Task: estimate the DFT (r2SCAN) result for amorphous indium tin zinc oxide (In:Sn:Zn = 3:1:2 in atomic ratio) with interstitial hydrogen (remark: a learned potential made the glass; not checked against measurements; the RPA puts such levels lower in energy; some of its traps are shallow in r2SCAN, and may ionise in a larger cell).
Answer: standard deviation over samples of the transition level (+1/-1, between each charge's most stable site) 0.14 eV